r2SCAN+rVV10 gives the TiVRe$_{2}$(211) surface (space group Fm$\bar{3}$m, cubic) a surface energy of 3.81 J/m2.